When an H atom (neighbours Zn at 1.66 Å (which has 3 O), Zn at 1.81 Å (3 O); nearest O at 2.73 and 2.86 Å) at an O vacancy holding one H (charge +1; as H on metal; the missing O was bonded to 4 Zn; nearest metals Zn at 2.0 Å, Zn at 2.1 Å, Zn at 2.2 Å, Zn at 2.6 Å and Zn at 3.6 Å) in a-InZnO (In:Zn = 1:5) is calculated with r2SCAN (remark: such values missed their lab check, which had only other elements; a learned potential made the glass; includes a lasting rearrangement of the glass), the nuclear quadrupole coupling constant C_Q of ²H is 0.055 MHz and the quadrupolar asymmetry parameter ηQ is 0.43.
When an O atom (bonded to 1 In and 2 Ga; 2.90 Å from the defect) at an O vacancy (charge 0; the missing O was bonded to 3 Ga; nearest metals Ga at 1.5 Å, Ga at 1.6 Å, Ga at 2.2 Å, Ga at 3.5 Å and Ga at 3.9 Å) in a-InGaO (In:Ga = 1:5) is calculated with r2SCAN (remark: such values missed their lab check; a learned potential made the glass), the ¹⁷O NMR quadrupolar coupling parameter C_Q is 4.89 MHz and the quadrupolar asymmetry parameter ηQ is 0.25.
We ran transition-state theory on ωB97M-V//r2SCAN+rVV10 on the reaction Ru(CO)3(dmbd·H)* + H2 → RuH(CO)3* + dmbd·H2 on methylated amorphous SiO2 (a model of SiOCH), with 2.8 Si-CH3 and 1.4 OH per nm², carrying the product of O-H* + Ru(dmbd)(CO)3 → O-Ru(CO)3(dmbd·H)* (1.45 nm² cell, gas at 10 Pa) (remark: not checked against measurements; one patch of a glass that a learned potential made; the slab may have a lower form) and found that its Arrhenius activation energy of the gaseous product's desorption step, 250 °C is 0.78 eV and its log10 of the desorption rate constant of the gaseous product in s⁻¹ at 250 °C is 9.7.
When a C atom (bonded to O and 2 C, and to Ge of the surface) of intact adsorbed hexafluoroacetylacetone (enol) on bare Si0.5Ge0.5(100), with buckled dimers (p(2×2)) (coverage 0.82 per nm²) is calculated with r2SCAN ΔSCF on r2SCAN+rVV10 geometries (remark: not checked against measurements; one random arrangement of the alloy), the ΔEB(C 1s) vs. C bonded to O and 2 C in Hhfac(g) (heavy-neighbor distances 1.31, 1.36 and 1.52 Å) is -3.08 eV, the initial-state part of the C 1s shift (relative to C bonded to O and 2 C in gaseous Hhfac, 1.31, 1.36 and 1.52 Å from its heavy neighbours) is -0.92 eV and the final-state (screening) part of the C 1s shift (relative to C bonded to O and 2 C in gaseous Hhfac, 1.31, 1.36 and 1.52 Å from its heavy neighbours) is -2.16 eV.
We ran optB88-vdW//r2SCAN+rVV10 on the reaction EtI → C2H4* + I* + H* (in which further bonds part too; EtI = iodoethane) on Ru (0001), bare (1.01 nm² cell) (remark: r2SCAN+rVV10 missed its lab check on barriers; a lower path may exist; a structure isn't fully relaxed; its electronic state is in doubt) and found that its ETS − EIS, with the adsorbed state as initial state (IS) is 0.13 eV and its transition-state energy relative to the separated reactants is -1.24 eV.
We ran PBEsol on the polar Pca2₁ phase of HfO2 with 3.12 cat.% Ca and compensating vacancies on 1.56% of O sites ((001) film at -2% biaxial strain, one quasi-random Hf31CaO63 cell, uniform polarization reversal with the polar and spacer layers swapping roles) (remark: the same calculation in r2SCAN+rVV10 missed its lab check; real films switch at far lower fields) and found that its intrinsic coercive field from the maximum slope of the switching path, forward is 14.4 MV/cm and its intrinsic coercive field from the maximum slope of the switching path, backward is 13.9 MV/cm.
When the gas-phase reaction AlH2(iBu) → AlH + isobutane is calculated with PBE0-D3(BJ) (remark: not checked against measurements), the heat of reaction at 298 K (ΔH, negative if exothermic) is 110.4 kJ mol⁻¹ and the ΔS(298 K, 1 bar) for the reaction is 126 J/(mol K).
When Al(CH3)Br2* → AlBr2* + CH3* on Mo(111) is calculated with rev-vdW-DF2 (remark: this method puts whole depositions too far uphill), the reaction energy E_rxn, non-interacting separate adsorbates is 0.07 eV.
We ran r2SCAN+rVV10 on the reaction N-H* + SiMe3Cl → N-SiMe2Cl* + CH4 (first ligand exchange) on β-Si3N4(0001) with 6.0 NH2 and 6.0 NH per nm² (1.50 nm² cell) and found that its Si–N distance for the bond formed in the reaction, in the product is 1.70 Å.
When gaseous TaH2F⁺ (doublet, cation of: fluorodihydridotantalum) is calculated with ωB97X-D3(BJ), the center-to-ligand Ta-H separation is 1.732 Å, the Ta–F distance is 1.785 Å, the θ_F-Ta-H is 107 degrees and the angle between two Ta–H bonds is 110 degrees.
We ran r2SCAN on a single Mo self-diffusion hop by the vacancy mechanism in Al8Mo3 (C2/m) (3.68 Å jump with fractional vector 0.09, 0, -0.34, from the 2a Mo site to the 4i Mo site, cell with β = 101°) (remark: not checked against measurements; another atom leaves its site on the way) and found that its migration barrier is 7.56 eV and its energy barrier for the reverse jump is 7.85 eV.
We ran HSE06 on chlorine at an interstitial site (Cl_i) in cristobalite-like GeSe2 (I-42d) (remark: a lower state may be missing; the host's gap may be too narrow; this method missed its lab check) and found that its (+/−) thermodynamic transition level above the valence band edge is 1.47 eV and its (+/−) thermodynamic transition level below the conduction band edge is 1.01 eV.